Simulation summary

r²SCAN+rVV10 run on hydroxylated (101) face of α-cristobalite (SiO2) bearing 4.9 Q³ silanols per nm², etch step (*NH)(*O)2SiF + HF(g) + H2O(g) → (*NH)(*O)SiF2 + *OH + H2O(g) (HF breaking the Si-O back bond, with H2O as the proton's relay; NH in place of one of the site's O neighbours), 1.63 nm² slab model (remark: not checked against measurements) finished: co-adsorption energy of the two reactant molecules (negative if bound) = -1.28 eV, energy of the separated products relative to the separated reactants = 0.15 eV, rxn energy (sep. reactants → sep. products, best site found) = -0.42 eV, ΔE_rxn from isolated reactants to adsorbed products (before desorption) = -0.58 eV
ωB97M-V//r²SCAN+rVV10 run on β-phase Si3N4(0001) with surface group densities of 6.0 nm⁻² (NH2) and 6.0 nm⁻² (NH), reaction N-HfCl3* + NH3 + NH3 → N-HfCl2(NH2)* + NH3·HCl (co-reactant's ligand exchange; following N-H* + HfCl4 → N-HfCl3* + HCl; the grafted Hf is bonded to one N and three NH2 of the surface), lateral cell area of 1.50 nm² (remark: not checked against measurements) finished: co-adsorption energy of both molecules before reaction, negative if bound = -0.90 eV, energy of reaction from isolated reactants to adsorbed products, before any product desorbs = -0.29 eV
RPBE//r²SCAN+rVV10 run on Si(100)-(2×1), with one H on each dimer atom, etch step (*Si)2(*SiH)SiF + HF(g) + HF(g) → (*Si)2SiF2 + *SiH2 + HF(g) (HF breaking the Si-Si dimer bond, with a second HF as the proton's relay), 1.18 nm² cell (remark: not checked against measurements) finished: co-adsorption energy of both molecules before reaction (negative if bound) = -0.26 eV, most favorable ΔE_r among the sites examined, with reactants and products both at infinite separation = -0.97 eV
rev-vdW-DF2//r²SCAN+rVV10 run on Ge(100)(2×1) with two H atoms per dimer (one on each Ge), etch step (*Ge)2(*GeH)GeH + HF(g) + H2O(g) → (*Ge)2(*GeH)GeF + H2(g) + H2O(g) (HF replacing H, with H2O as the proton's relay), 1.28 nm² slab model (remark: not checked against measurements) finished: co-adsorption energy of the two reactant molecules (negative if bound) = -0.74 eV, energy of the separated products relative to the separated reactants = -0.40 eV, ΔE_rxn from isolated reactants to adsorbed products (before desorption) = -0.88 eV, energy change on desorption of both gaseous product molecules = 0.48 eV
HSE06-D3(BJ)//r²SCAN+rVV10 with a ωB97M-V cluster correction run on 4H-SiC(0001), with one H on each top Si atom, etch step (*C)3SiH + HF(g) + HF(g) → (*C)3SiF + HF(g) + H2(g) (HF replacing H, with a second HF as the proton's relay), 0.98 nm² cell (remark: not checked against measurements; on the hexagonally stacked one of this polytype's two terraces) finished: co-adsorption energy of the two reactant molecules (negative if bound) = -0.41 eV, energy of the separated products relative to the separated reactants = -1.29 eV, ΔE_rxn from isolated reactants to adsorbed products (before desorption) = -1.57 eV, energy change on desorption of both gaseous product molecules = 0.28 eV
HSE06-D3(BJ)//r²SCAN+rVV10 with a ωB97M-V cluster correction run on (2×1) Si0.5Ge0.5(100) with one hydrogen atom chemisorbed on each atom of the surface dimers, etch step (*GeH)(*Si)2SiF + HF(g) + H2O(g) → (*Si)2SiF2 + *GeH2 + H2O(g) (HF breaking the Si-Ge dimer bond, with H2O as the proton's relay), Si site, nearest neighbors before the step: F 1.62 Å, Si 2.35 Å, Si 2.36 Å, Ge 2.46 Å, bond broken: 2.46 Å, cell area: 1.22 nm² (remark: not checked against measurements; one random arrangement of the alloy) finished: co-adsorption energy of the two reactant molecules (negative if bound) = -0.76 eV, energy of the separated products relative to the separated reactants = -1.52 eV, ΔE_rxn from isolated reactants to adsorbed products (before desorption) = -1.71 eV, desorption energy E_des of the volatile product = 0.19 eV